First-principles data

r²SCAN+rVV10 gives the reaction O-TaCl4* + H2 → O-TaHCl3* + HCl (co-reactant's ligand exchange; following O-H* + TaCl5 → O-TaCl4* + HCl; the grafted Ta is bonded to one O and one OH of the surface) on α-cristobalite SiO2(101) surface with 4.9 single silanol groups/nm² (periodic cell with a 1.63 nm² cross section) (remark: charges from the smooth valence density) a Bader charge of the reacting Ta atom at the transition state of 2.54 e and a Bader charge of the reacting Cl atom at the transition state of -0.40 e.
r²SCAN on r²SCAN+rVV10 geometries gives a surface O atom (bonded to 2 Hf, and to Hf of the adsorbate; 0.6 Å below the adsorbate-free surface's top heavy atom; one of 2 alike) beside the adsorbed product of the step O-Hf(C5H5)(NMe2)2* + H2O → O-Hf(C5H5)(NMe2)(OH)* + HNMe2 (earlier: HfCp(NMe2)3 binds at O-H and loses NMe2 as HNMe2) on hydroxylated (001) surface of monoclinic HfO2 with 7.6 bridging OH groups per nm² (surface coverage 0.95 nm⁻²) (remark: the product may have lower forms) a Bader charge of O (ground state) of -1.30 e, a Bader charge of O (with the core hole, counting its charge) of -0.79 e and a range of the initial-state O 1s shifts over the like atoms (highest less lowest) of 0.16 eV.